Simulation summary

formula, symmetry, system, functional, remark, Voronoi spin population of the atom [electrons]
4H-carborundum, -, "Cr incorporated on the Si sublattice (Cr_Si), 4H polytype, charge +1, spin 1/2, on the hexagonal site of Si, about C1 symmetry, nucleus: Si with 4 C at 1.88 to 1.90 Å, 3.1 Å from the atom with the most spin, mean of 2 alike", PBEsol on HSE06 geometries, -, 0.014
diamond cubic Si, Fd-3m, "Fe on Si's site, charge +1, spin 3/2, about Cs symmetry, nucleus: Si with 3 Si at 2.35 Å and 1 Fe at 2.43 Å, 2.43 Å from the atom with the most spin", r2SCAN on HSE06 geometries, not fully relaxed; another electronic state than HSE06's; may be spin-contaminated; sensitive to the k-mesh, -0.041